Computed values

Pd4Sn in Cmmm
functional: PBEsol
remark: without LO-TO splitting
top optical phonon: 218 cm-1

Ag1 Au1 In4 in P4/mmm, #123
functional: HSE06
density of states within about 0.2 eV of the Fermi level: 0.325 states/eV per atom

C3 Nb1 Ru1 W1 in Cm, #8
functional: PBEsol
lowest optical phonon at the zone centre (negative if imaginary): 185.0 cm⁻¹
electron-phonon coupling constant λ: 0.371
electrons' mean free path at 300 K: 6.589 nm

Cd3 Se2 Sn2 Te3 in R3m, #160, lattice parameters set to Pb3Sn2Se2Te3 values
functional: PBEsol
remark: without LO-TO splitting
top optical phonon: 137 cm-1